DFT results

Ca₂Mn₂O₇Sr₂ (P2₁/c) by DFT (r2SCAN) → magnetic moment per atom 0.62 μB/atom
CrF₁₀Mg₂Mn (P2₁/c) by PBE+U → magnetic moment per atom 0.50 μB/atom